Calculated properties

r2SCAN meta-GGA gives MnCo$_{3}$ in Pmmn an average volume per atom of 11.6 Å³ per atom.